We ran r2SCAN meta-GGA on Al4 Cu3 Pd1 (P4/mmm) (remark: metallic, and in good metals electrons carry most of the heat) and found that its K/μ is 2.53, its P-wave velocity V_P is 5.88 km s⁻¹, its sound velocity v_T (shear mode) is 2.99 km s⁻¹, its mean sound velocity v_m is 3.35 km s⁻¹, its Debye temperature is 422 K and its lower limit of lattice thermal conductivity is 1.2 W/m-K.